Computed values

| compound | system | method | remark | distance from a substituted site to the nearest host atom in the film [Å] |
|---|---|---|---|---|
| ScPd₇Ge₂ | (100)-oriented slab, ~8 Å thick, indexed on the ordered crystal's axes, outermost Pd replaced by Ni | DFT (PBEsol) | doubtful: the cells may differ in a second way, such as a distortion that only some of them made, so their differences needn't come from the stated change | 2.353 |